Computed values

K₄NaMnO₄ [Pmmn, no. 59]
functional: PBE+U
largest atomic spin magnetic moment: 3.810 Bohr magnetons

WTa₂ [I4/mmm, no. 139], lattice parameters set to WMo₂ values
functional: r2SCAN
density of states within about 0.2 eV of the Fermi energy: 0.823 states/eV per atom
average Fermi velocity: 6.054 10⁵ m/s

In₂GaAlN₄ [P3m1, no. 156], P3m1-type order, 40% pairs of dissimilar atoms
functional: PET-OMat-S (machine-learned potential)
mean atomic volume: 13.6 Å³/atom

CsHClF [Ima2, no. 46], (010) in-plane biaxial strain of -1.5%
functional: LDA
calculated energy gap: 4.93 eV